First-principles data

Zr3NiAl2C in Fd-3m was studied in r2SCAN, where its interband ε2 at 3 eV equals 13 and its interband ε2 at 5 eV equals 8.4.
Within r2SCAN, the Pd-Ag compound Pd3Ag in #221 is found to have an absorption cross section per unit volume of a small sphere in water from 400 to 700 nm of 19 μm²/μm³ and an absorption cross section per unit volume of a small sphere in water from 700 to 1350 nm of 4.3 μm²/μm³.
the Hf-In-Sn compound Hf9InSn2 in #123 was studied in r2SCAN, where its electric field gradient (EFG) Vzz at indium nuclei equals -0.68 ×10²¹ V/m², its ηQ(In) equals 0.00, its magnitude of e²qQ/h at the In site equals 12.6 MHz, its highest-frequency In NQR line equals 2.11 MHz, its electric field gradient (EFG) Vzz at tin nuclei equals -0.42 ×10²¹ V/m² and its ηQ(Sn) equals 0.00.
Li4Sr3Sb4 in Immm was studied in r²SCAN+rVV10, where its occupation n_5s per Sb atom equals 1.7, its occupied Sb 5s band centre relative to EF equals -8.72 eV, its occupation n_5p per Sb atom equals 4.7 and its occupied Sb 5p band centre relative to EF equals -1.88 eV.
Zn4ZrTiO8 (zinc zirconium titanium oxide) in #12 was studied in r2SCAN, where its electric field gradient (EFG) Vzz at zirconium nuclei equals 7.79 ×10²¹ V/m², its ηQ(Zr) equals 0.28, its magnitude of e²qQ/h at the Zr site equals 33.2 MHz, its highest-frequency Zr NQR line equals 9.80 MHz, its electric field gradient (EFG) Vzz at titanium nuclei equals -2.98 ×10²¹ V/m² and its ηQ(Ti) equals 0.20.
The 119Sn Mössbauer spectrum of AgSn2SeS3 in R-3m was studied in r²SCAN+rVV10, where its average isomer shift relative to CaSnO3 or SnO2 equals 2.04 mm/s.
Cu2GeS3 in #36 was studied in r2SCAN, where its energy separation between the two highest valence bands equals 0.00 eV.
Within r²SCAN+U, LaCeBr6 (lanthanum cerium bromide) in #174 is found to have a ΔE_hull of 0.0 meV atom⁻¹ and a density of 4.98 g/cc.
Within r²SCAN+rVV10 shifted to the HSE06 gap, Ba3CeS7 in Imm2 is found to have a theoretical blueshift of the absorption onset from the bandgap of 0.07 eV, a lowest photon energy with direct absorption coefficient α_dir ≥ 10 μm⁻¹ of 2.42 eV, a direct absorption coefficient at 589 nm of 0.00 per μm and an ideal solar cell efficiency η (thickness L = 0.5 μm, direct absorption) of 19.2 %.
Within r2SCAN, V4Ga2N (vanadium gallium nitride) in #141 is found to have an average Bader charge of V of 0.87 e, an average Bader charge of Ga of -0.81 e and an average Bader charge of N of -1.84 e.
Within r2SCAN, CuIr2Te4 (copper iridium telluride) in #227 is found to have a shear modulus G of 29.8 GPa, a Young's modulus of 80.2 GPa, a Poisson coefficient of 0.35, a density of 9.40 g/cc, a hydrostatic bulk modulus of 86.9 GPa and a universal elastic anisotropy index of 0.16.
GdV6Sn6 in P6/mmm was studied in r2SCAN, where its second-order elastic constant C11 equals 175 GPa, its second-order elastic constant C12 equals 30.8 GPa, its second-order elastic constant C13 equals 40.5 GPa, its second-order elastic constant C33 equals 243 GPa and its second-order elastic constant C44 equals 78.3 GPa.